Simulation summary

c-Si, Vac<sub>Si</sub>-Vac<sub>Si</sub> complex, charge +1, spin 1/2, about C2h symmetry, nucleus: Si with 4 Si at 2.35 to 2.37 Å, 3.8 Å from the atom with the most spin, mean of 2 alike / DFT-HSE06 (remark: the ground state is unsure; not the lowest state that a search found) / local spin population from Voronoi analysis: 0.022 electrons / net s-electron spin within the atom's projector augmented-wave sphere: 0.002 electrons / net p-electron spin within the atom's projector augmented-wave sphere: 0.007 electrons